Calculated properties

When those unreacted O-H bonds that were held in place (4 per cell) around the step O-H* + Mo(NMe2)4 → O-Mo(NMe2)3* + HNMe2 on α-cristobalite SiO2(101) surface with 4.9 single silanol groups per nm² (computational cell 1.6 nm² in area) is calculated with finite-field PBEsol (remark: not checked against measurements; the product may have lower forms; each bond is taken as a local mode), the post-reaction IR intensity summed over their stretching modes, with the field perpendicular to the surface is 15 km/mol.